We ran PBEsol (partly with r2SCAN force constants) + T-matrix and Boltzmann transport on Ba on C's site in C in Fd-3m (charge -2, no free-carrier scattering, 1e20 defects/cm³) (remark: the same calculation in r2SCAN missed its lab check on dopants that give free carriers; from a small supercell, whose images affect the defect strongly) and found that its phonon thermal conductivity degradation (T = 300 K) is 84 % and its additional thermal resistivity at 300 K is 2.2 m K/kW.

We ran r2SCAN + T-matrix and Boltzmann transport on Ru_Si in 4H-silicon carbide in P63mc, hexagonal (polytype 4H, site Si_h, q = +1, unpaired electrons: 1, N_def = 1E20 cm^-3, carrier scattering excluded, direction-averaged) (remark: this method missed its lab check on dopants that give free carriers; the defect's scattering is probably a little low; leaves out scattering by the defect's spin or reorientation; rough, as its electronic state depends on the k-points; sensitive to a small gap between the defect's levels) and found that its phonon thermal conductivity degradation (T = 300 K) is 61 % and its additional thermal resistivity at 300 K is 3.7 m K/kW.

We ran r2SCAN + T-matrix and Boltzmann transport on Au_Zn in zinc oxide (ZnO) (off-centre Au configuration, q = +1, n_def = 1 × 10^20 cm^-3, phonon–electron scattering omitted, directional avg.) (remark: this method missed its lab check on dopants that give free carriers; the defect's scattering is probably a little low; sensitive to a small gap between the defect's levels) and found that its phonon thermal conductivity degradation (T = 300 K) is 46 % and its additional thermal resistivity at 300 K is 17 m K/kW.

When Au_In in bixbyite indium oxide in Ia-3, cubic (In(S6) site, charge q = 0, n_def = 1e20 cm⁻³) is calculated with PBEsol (partly with r2SCAN force constants) + T-matrix and Boltzmann transport (remark: the same calculation in r2SCAN missed its lab check), the phonon thermal conductivity degradation (T = 300 K) is 12 % and the additional thermal resistivity at 300 K is 11 m K/kW.

We ran PBEsol (partly with r2SCAN force constants) + T-matrix and Boltzmann transport on Mg_Hf in monoclinic hafnium oxide (q = +1, S = 1/2, no electron-phonon scattering, defect density 1e20 cm⁻³, orientational average) (remark: the same calculation in r2SCAN missed its lab check on dopants that give free carriers; the defect's scattering is probably a little low; leaves out scattering by the defect's spin or reorientation; the host's anharmonic force constants fit less well than usual; rough, as a distortion around the defect is nearly unstable) and found that its phonon thermal conductivity degradation (T = 300 K) is 39 % and its additional thermal resistivity at 300 K is 48 m K/kW.

When Na_Ga in beta-gallium oxide (octahedral Ga position, charge q = 0, defect density 1e20 cm⁻³, isotropic average) is calculated with HSE06 (partly with r2SCAN force constants) + T-matrix and Boltzmann transport (remark: the same calculation in r2SCAN missed its lab check; probably a little high, from the phonon mesh; rough, as an atom is too loosely held to be harmonic), the phonon thermal conductivity degradation (T = 300 K) is 39 % and the additional thermal resistivity at 300 K is 39 m K/kW.

We ran HSE06 (partly with r2SCAN force constants) + T-matrix and Boltzmann transport on Cu_i in magnesium oxide (MgO) (defect charge +2, spin moment 1 μ_B, 1×10²⁰ defects per cm³, phonon-electron scattering not included) (remark: the same calculation in r2SCAN missed its lab check on dopants that give free carriers; the defect's scattering is probably a little low; leaves out scattering by the defect's spin or reorientation; may not be converged in the phonon mesh; rough, as an atom is too loosely held to be harmonic) and found that its phonon thermal conductivity degradation (T = 300 K) is 49 % and its additional thermal resistivity at 300 K is 17 m K/kW.

When Ta_Al in aluminum nitride (AlN) (q = +1, S = 1/2, no electron-phonon scattering, defect density 1e20 cm⁻³, orientational average) is calculated with r2SCAN + T-matrix and Boltzmann transport (remark: this method missed its lab check on dopants that give free carriers; the defect's scattering is probably a little low; leaves out scattering by the defect's spin or reorientation; the force constants are rough), the phonon thermal conductivity degradation (T = 300 K) is 70 % and the additional thermal resistivity at 300 K is 6.9 m K/kW.

We ran r2SCAN + T-matrix and Boltzmann transport on Li_Ga in gallium nitride (GaN) (1×10^20 uncharged defects per cm³, each with 2 unpaired electrons, mean over directions) (remark: this method missed its lab check; leaves out scattering by the defect's spin or reorientation; the change in the bonds probably reaches beyond the atoms calculated; sensitive to a small gap between the defect's levels) and found that its phonon thermal conductivity degradation (T = 300 K) is 63 % and its additional thermal resistivity at 300 K is 6.9 m K/kW.

We ran HSE06 (partly with r2SCAN force constants) + T-matrix and Boltzmann transport on Al on Sn's site in rutile SnO2 in P42/mnm (neutral, 1 unpaired electron, 1e20 defects/cm³, averaged over directions) (remark: the same calculation in r2SCAN missed its lab check; leaves out scattering by the defect's spin or reorientation) and found that its phonon thermal conductivity degradation (T = 300 K) is 31 % and its additional thermal resistivity at 300 K is 9.2 m K/kW.

We ran PBEsol (partly with r2SCAN force constants) + T-matrix and Boltzmann transport on Si_O in indium gallium zinc oxide (ZnInGaO4) in R3m, rhombohedral (site: O, ordered, coordinated by 1 Zn + 3 In, charge +4, Si relaxed off the lattice site, akin to an interstitial adjacent to a vacancy, no free-carrier scattering, 1e20 defects/cm³, averaged over directions) (remark: the same calculation in r2SCAN missed its lab check on dopants that give free carriers; the defect's scattering is probably a little low; the real, disordered material conducts heat much less well; probably a little high, from the phonon mesh; rough, as an atom is too loosely held to be harmonic) and found that its phonon thermal conductivity degradation (T = 300 K) is 53 % and its additional thermal resistivity at 300 K is 49 m K/kW.

We ran PBEsol (partly with r2SCAN force constants) + T-matrix and Boltzmann transport on Ge_Zn in zinc telluride (ZnTe) (neutral, defect concentration 1 × 10²⁰ cm⁻³) (remark: the same calculation in r2SCAN missed its lab check; from a small supercell, whose images affect the defect strongly) and found that its phonon thermal conductivity degradation (T = 300 K) is 67 % and its additional thermal resistivity at 300 K is 93 m K/kW.

When interstitial Fe in alpha-Al2O3 in R-3c (neutral, 2 unpaired electrons, 1e20 defects/cm³, averaged over directions) is calculated with HSE06 (partly with r2SCAN force constants) + T-matrix and Boltzmann transport (remark: the same calculation in r2SCAN missed its lab check; leaves out scattering by the defect's spin or reorientation; may not be converged in the phonon mesh), the phonon thermal conductivity degradation (T = 300 K) is 32 % and the additional thermal resistivity at 300 K is 12 m K/kW.